Calculated properties

Task: estimate the WC result for Al5GaN6 [P31m].
Answer: E_mix (ref. GaN and AlN, both P63mc) 0.149 meV/atom